At the r²SCAN level, a (11$\bar{2}$0) slab of CoNiCu$_3$ [R3m] (7.4 Å thick film) shows a net magnetization of 0.46 Bohr magnetons per atom.